Simulation summary

optB88-vdW//rev-vdW-DF2 predicts that the reaction H2O2* → OOH* + H* on Rh(111) precovered with 1.9 (Cp) per nm² (1.57 nm² cell) (remark: the same calculation in rev-vdW-DF2 missed its lab check on clean surfaces' barriers; a reactant or product has no intact minimum; further bonds break past the saddle) has an activation energy from the adsorbed reactant of 0.56 eV. r2SCAN+rVV10//rev-vdW-DF2 gives the surface reaction Ir(hfac)(CO)2* -> Ir(CF3C(O)CC(CF3)O)(CO)2* + H* over the (111) facet of Ir precovered with 11.2 Al per nm² (1.61 nm² cell, hfac: hexafluoroacetylacetonate) (remark: the same calculation in rev-vdW-DF2 missed its lab check on clean surfaces' barriers; the surface itself rearranges; it may split as it lands; the layer rearranges into a higher form than its reference, and a lower one may exist; the search may have missed a lower arrangement of the layer; only an estimate, as no saddle converged; further bonds break past the saddle) an activation energy from the adsorbed reactant of 2.55 eV. RPBE//rev-vdW-DF2 predicts that the reaction Ru(C2H5)Cp(CO)2* → Ru(C2H5)(CO)2* + (Cp)* on Ru(10-11) (remark: DFT didn't follow the whole path) has an activation energy from the adsorbed reactant of 0.28 eV and a transition-state energy referenced to the vapor-phase reactant of -0.45 eV.